formula  theory  remark  activation barrier relative to the adsorbed reactant [eV]
decomposition of surface-bound SiIN(CH3)2 to surface-bound N(CH3)2 and SiI on silicon-terminated Mo5Si3(110)  r²SCAN+rVV10//rev-vdW-DF2  the same calculation in rev-vdW-DF2 missed its lab check  0.98